First-principles data

When gaseous SiEtF2 (name: ethyldifluorosilicon) is calculated with G0W0@ωB97X-D3(BJ)//ωB97X-D3(BJ) (remark: not checked against measurements), the vertical ionization energy from occupied level 13 (counted from the HOMO, degenerate levels as one) is 19.0 eV, the vertical ionization energy from occupied level 14 (counted from the HOMO, degenerate levels as one) is 21.2 eV, the vertical ionization energy from occupied level 15 (counted from the HOMO, degenerate levels as one) is 24.8 eV, the vertical ionization energy from occupied level 16 (counted from the HOMO, degenerate levels as one) is 37.0 eV and the vertical ionization energy from occupied level 17 (counted from the HOMO, degenerate levels as one) is 37.5 eV.

When gaseous W(PF3)3 (name: tris(trifluorophosphine)tungsten) is calculated with G0W0@ωB97X-D3(BJ)//ωB97X-D3(BJ) (remark: not checked against measurements), the vertical ionization energy from occupied level 13 (counted from the HOMO, degenerate levels as one) is 22.2 eV, the vertical ionization energy from occupied level 14 (counted from the HOMO, degenerate levels as one) is 37.7 eV and the vertical ionization energy from occupied level 15 (counted from the HOMO, degenerate levels as one) is 39.2 eV.

We ran G0W0@ωB97X-D3(BJ)//ωB97X-D3(BJ) on gaseous AlH(NEtMe) (name: (ethylmethylamido)hydridoaluminium) (remark: not checked against measurements) and found that its vertical ionization energy from occupied level 13 (counted from the HOMO, degenerate levels as one) is 19.7 eV, its vertical ionization energy from occupied level 14 (counted from the HOMO, degenerate levels as one) is 21.4 eV, its vertical ionization energy from occupied level 15 (counted from the HOMO, degenerate levels as one) is 24.1 eV and its vertical ionization energy from occupied level 16 (counted from the HOMO, degenerate levels as one) is 27.4 eV.

When gaseous SiPh (name: phenylsilicon) is calculated with G0W0@ωB97X-D3(BJ)//ωB97X-D3(BJ) (remark: not checked against measurements), the vertical ionization energy from occupied level 13 (counted from the HOMO, degenerate levels as one) is 15.9 eV, the vertical ionization energy from occupied level 14 (counted from the HOMO, degenerate levels as one) is 17.6 eV, the vertical ionization energy from occupied level 15 (counted from the HOMO, degenerate levels as one) is 19.8 eV, the vertical ionization energy from occupied level 16 (counted from the HOMO, degenerate levels as one) is 23.7 eV and the vertical ionization energy from occupied level 17 (counted from the HOMO, degenerate levels as one) is 26.6 eV.

When gaseous Co(CF3)(CO)4 (name: tetracarbonyl(trifluoromethyl)cobalt) is calculated with G0W0@ωB97X-D3(BJ)//ωB97X-D3(BJ) (remark: not checked against measurements), the vertical ionization energy from occupied level 13 (counted from the HOMO, degenerate levels as one) is 19.2 eV, the vertical ionization energy from occupied level 14 (counted from the HOMO, degenerate levels as one) is 19.7 eV, the vertical ionization energy from occupied level 15 (counted from the HOMO, degenerate levels as one) is 20.5 eV, the vertical ionization energy from occupied level 16 (counted from the HOMO, degenerate levels as one) is 22.6 eV, the vertical ionization energy from occupied level 17 (counted from the HOMO, degenerate levels as one) is 35.7 eV and the vertical ionization energy from occupied level 18 (counted from the HOMO, degenerate levels as one) is 37.2 eV.

We ran G0W0@ωB97X-D3(BJ)//ωB97X-D3(BJ) on gaseous GeCl2I (name: dichloroiodogermyl radical) (remark: not checked against measurements) and found that its vertical ionization energy from occupied level 13 (counted from the HOMO, degenerate levels as one) is 17.7 eV, its vertical ionization energy from occupied level 14 (counted from the HOMO, degenerate levels as one) is 21.9 eV, its vertical ionization energy from occupied level 15 (counted from the HOMO, degenerate levels as one) is 25.1 eV and its vertical ionization energy from occupied level 16 (counted from the HOMO, degenerate levels as one) is 25.8 eV.

We ran G0W0@ωB97X-D3(BJ)//ωB97X-D3(BJ) on gaseous TiCl4(NMe3) (name: tetrachloro(trimethylamine)titanium) (remark: not checked against measurements) and found that its vertical ionization energy from occupied level 13 (counted from the HOMO, degenerate levels as one) is 17.4 eV, its vertical ionization energy from occupied level 14 (counted from the HOMO, degenerate levels as one) is 20.8 eV, its vertical ionization energy from occupied level 15 (counted from the HOMO, degenerate levels as one) is 23.7 eV, its vertical ionization energy from occupied level 16 (counted from the HOMO, degenerate levels as one) is 24.4 eV, its vertical ionization energy from occupied level 17 (counted from the HOMO, degenerate levels as one) is 24.9 eV and its vertical ionization energy from occupied level 18 (counted from the HOMO, degenerate levels as one) is 29.7 eV.

We ran G0W0@ωB97X-D3(BJ)//ωB97X-D3(BJ) on gaseous V(NMe2)3 (name: tris(dimethylamido)vanadium) (remark: not checked against measurements) and found that its vertical ionization energy from occupied level 13 (counted from the HOMO, degenerate levels as one) is 12.9 eV, its vertical ionization energy from occupied level 14 (counted from the HOMO, degenerate levels as one) is 13.6 eV, its vertical ionization energy from occupied level 15 (counted from the HOMO, degenerate levels as one) is 14.7 eV, its vertical ionization energy from occupied level 16 (counted from the HOMO, degenerate levels as one) is 14.9 eV, its vertical ionization energy from occupied level 17 (counted from the HOMO, degenerate levels as one) is 15.2 eV and its vertical ionization energy from occupied level 18 (counted from the HOMO, degenerate levels as one) is 15.3 eV.

We ran G0W0@ωB97X-D3(BJ)//ωB97X-D3(BJ) on gaseous Mo(EtCp)2H2 (name: bis(ethylcyclopentadienyl)dihydridomolybdenum) (remark: not checked against measurements) and found that its vertical ionization energy from occupied level 13 (counted from the HOMO, degenerate levels as one) is 13.7 eV, its vertical ionization energy from occupied level 14 (counted from the HOMO, degenerate levels as one) is 14.4 eV, its vertical ionization energy from occupied level 15 (counted from the HOMO, degenerate levels as one) is 15.3 eV, its vertical ionization energy from occupied level 16 (counted from the HOMO, degenerate levels as one) is 16.6 eV, its vertical ionization energy from occupied level 17 (counted from the HOMO, degenerate levels as one) is 17.6 eV and its vertical ionization energy from occupied level 18 (counted from the HOMO, degenerate levels as one) is 18.0 eV.

We ran G0W0@ωB97X-D3(BJ)//ωB97X-D3(BJ) on gaseous CF3CH2OCF2CHF2 (name: 1,1,2,2-tetrafluoroethyl 2,2,2-trifluoroethyl ether) (remark: not checked against measurements) and found that its vertical ionization energy from occupied level 13 (counted from the HOMO, degenerate levels as one) is 20.1 eV, its vertical ionization energy from occupied level 14 (counted from the HOMO, degenerate levels as one) is 20.7 eV, its vertical ionization energy from occupied level 15 (counted from the HOMO, degenerate levels as one) is 20.9 eV, its vertical ionization energy from occupied level 16 (counted from the HOMO, degenerate levels as one) is 22.6 eV, its vertical ionization energy from occupied level 17 (counted from the HOMO, degenerate levels as one) is 23.3 eV and its vertical ionization energy from occupied level 18 (counted from the HOMO, degenerate levels as one) is 25.2 eV.

We ran G0W0@ωB97X-D3(BJ)//ωB97X-D3(BJ) on gaseous BCl3(PMe3) (name: trichloro(trimethylphosphine)boron) and found that its vertical ionization energy from occupied level 13 (counted from the HOMO, degenerate levels as one) is 19.5 eV.

When gaseous Zr(OiPr)4 (name: tetraisopropoxozirconium) is calculated with G0W0@ωB97X-D3(BJ)//ωB97X-D3(BJ) (remark: not checked against measurements), the vertical ionization energy from occupied level 13 (counted from the HOMO, degenerate levels as one) is 19.0 eV, the vertical ionization energy from occupied level 14 (counted from the HOMO, degenerate levels as one) is 22.3 eV, the vertical ionization energy from occupied level 15 (counted from the HOMO, degenerate levels as one) is 24.1 eV, the vertical ionization energy from occupied level 16 (counted from the HOMO, degenerate levels as one) is 29.5 eV and the vertical ionization energy from occupied level 17 (counted from the HOMO, degenerate levels as one) is 37.0 eV.

When gaseous GaF(NH2) (name: amidofluorogallium) is calculated with G0W0@ωB97X-D3(BJ)//ωB97X-D3(BJ) (remark: not checked against measurements), the vertical ionization energy from occupied level 13 (counted from the HOMO, degenerate levels as one) is 27.4 eV and the vertical ionization energy from occupied level 14 (counted from the HOMO, degenerate levels as one) is 34.9 eV.

When gaseous Ga(NEtMe)2 (name: bis(ethylmethylamido)gallium) is calculated with G0W0@ωB97X-D3(BJ)//ωB97X-D3(BJ) (remark: not checked against measurements), the vertical ionization energy from occupied level 13 (counted from the HOMO, degenerate levels as one) is 14.0 eV, the vertical ionization energy from occupied level 14 (counted from the HOMO, degenerate levels as one) is 14.3 eV, the vertical ionization energy from occupied level 15 (counted from the HOMO, degenerate levels as one) is 14.5 eV, the vertical ionization energy from occupied level 16 (counted from the HOMO, degenerate levels as one) is 15.0 eV, the vertical ionization energy from occupied level 17 (counted from the HOMO, degenerate levels as one) is 15.5 eV and the vertical ionization energy from occupied level 18 (counted from the HOMO, degenerate levels as one) is 15.8 eV.

We ran G0W0@ωB97X-D3(BJ)//ωB97X-D3(BJ) on gaseous SnF(NH2)2 (name: diamidofluorotin) (remark: not checked against measurements) and found that its vertical ionization energy from occupied level 13 (counted from the HOMO, degenerate levels as one) is 16.9 eV, its vertical ionization energy from occupied level 14 (counted from the HOMO, degenerate levels as one) is 26.3 eV, its vertical ionization energy from occupied level 15 (counted from the HOMO, degenerate levels as one) is 26.8 eV and its vertical ionization energy from occupied level 16 (counted from the HOMO, degenerate levels as one) is 34.5 eV.

When gaseous Pt(OH)(dmap) (name: (1-dimethylamino-2-propoxo)(hydroxo)platinum) is calculated with G0W0@ωB97X-D3(BJ)//ωB97X-D3(BJ) (remark: not checked against measurements), the vertical ionization energy from occupied level 13 (counted from the HOMO, degenerate levels as one) is 15.0 eV, the vertical ionization energy from occupied level 14 (counted from the HOMO, degenerate levels as one) is 15.2 eV, the vertical ionization energy from occupied level 15 (counted from the HOMO, degenerate levels as one) is 15.4 eV, the vertical ionization energy from occupied level 16 (counted from the HOMO, degenerate levels as one) is 15.9 eV, the vertical ionization energy from occupied level 17 (counted from the HOMO, degenerate levels as one) is 16.7 eV and the vertical ionization energy from occupied level 18 (counted from the HOMO, degenerate levels as one) is 17.2 eV.

When gaseous [CuCl]2 (name: copper monochloride dimer) is calculated with G0W0@ωB97X-D3(BJ)//ωB97X-D3(BJ) (remark: not checked against measurements), the vertical ionization energy from occupied level 13 (counted from the HOMO, degenerate levels as one) is 13.5 eV and the vertical ionization energy from occupied level 14 (counted from the HOMO, degenerate levels as one) is 24.2 eV.

When gaseous TiCpF3 (name: (cyclopentadienyl)trifluorotitanium) is calculated with G0W0@ωB97X-D3(BJ)//ωB97X-D3(BJ) (remark: not checked against measurements), the vertical ionization energy from occupied level 13 (counted from the HOMO, degenerate levels as one) is 28.1 eV and the vertical ionization energy from occupied level 14 (counted from the HOMO, degenerate levels as one) is 35.1 eV.

We ran G0W0@ωB97X-D3(BJ)//ωB97X-D3(BJ) on gaseous GeCl2(py) (name: dichloro(pyridine)germanium) and found that its vertical ionization energy from occupied level 13 (counted from the HOMO, degenerate levels as one) is 16.8 eV, its vertical ionization energy from occupied level 14 (counted from the HOMO, degenerate levels as one) is 17.1 eV, its vertical ionization energy from occupied level 15 (counted from the HOMO, degenerate levels as one) is 17.4 eV and its vertical ionization energy from occupied level 16 (counted from the HOMO, degenerate levels as one) is 19.0 eV.

We ran G0W0@ωB97X-D3(BJ)//ωB97X-D3(BJ) on gaseous InCl(NH2) (name: amidochloroindium) (remark: not checked against measurements) and found that its vertical ionization energy from occupied level 13 (counted from the HOMO, degenerate levels as one) is 25.2 eV and its vertical ionization energy from occupied level 14 (counted from the HOMO, degenerate levels as one) is 26.6 eV.

We ran G0W0@ωB97X-D3(BJ)//ωB97X-D3(BJ) on gaseous BH(OtBu) (name: (tert-butoxo)hydridoboron) (remark: not checked against measurements) and found that its vertical ionization energy from occupied level 13 (counted from the HOMO, degenerate levels as one) is 16.0 eV, its vertical ionization energy from occupied level 14 (counted from the HOMO, degenerate levels as one) is 17.1 eV, its vertical ionization energy from occupied level 15 (counted from the HOMO, degenerate levels as one) is 19.9 eV, its vertical ionization energy from occupied level 16 (counted from the HOMO, degenerate levels as one) is 22.9 eV, its vertical ionization energy from occupied level 17 (counted from the HOMO, degenerate levels as one) is 25.7 eV and its vertical ionization energy from occupied level 18 (counted from the HOMO, degenerate levels as one) is 31.9 eV.

When gaseous Mo(allyl)2 (name: bis(allyl)molybdenum) is calculated with G0W0@ωB97X-D3(BJ)//ωB97X-D3(BJ) (remark: not checked against measurements; a ground state's spin is unsure), the vertical ionization energy from occupied level 13 (counted from the HOMO, degenerate levels as one) is 18.3 eV, the vertical ionization energy from occupied level 14 (counted from the HOMO, degenerate levels as one) is 21.3 eV, the vertical ionization energy from occupied level 15 (counted from the HOMO, degenerate levels as one) is 24.5 eV and the vertical ionization energy from occupied level 16 (counted from the HOMO, degenerate levels as one) is 24.9 eV.

We ran G0W0@ωB97X-D3(BJ)//ωB97X-D3(BJ) on gaseous SiCl2(OMe2) (name: dichloro(dimethyl ether)silicon) and found that its vertical ionization energy from occupied level 13 (counted from the HOMO, degenerate levels as one) is 17.8 eV and its vertical ionization energy from occupied level 14 (counted from the HOMO, degenerate levels as one) is 18.6 eV.

When gaseous SiCl2(PMe3) (name: dichloro(trimethylphosphine)silicon) is calculated with G0W0@ωB97X-D3(BJ)//ωB97X-D3(BJ), the vertical ionization energy from occupied level 13 (counted from the HOMO, degenerate levels as one) is 16.4 eV and the vertical ionization energy from occupied level 14 (counted from the HOMO, degenerate levels as one) is 19.0 eV.